[RPBE on rescaled r2SCAN geometries] Si₂Ti (Cmcm, orthorhombic), self-supporting film (orientation (010), thickness 1.58 nm), 11 atomic layers thick, Si surface and Ti subsurface layers on each side, 1.99 Å apart before relaxation: DOS at E_F = 0.405 states/(eV atom)
[DFT-r2SCAN] AuAl2 (Fm-3m), free-standing 2.9 nm thick (100) film, 19 atomic layers, both faces Al-terminated: DOS at E_F = 0.369 states/(eV atom)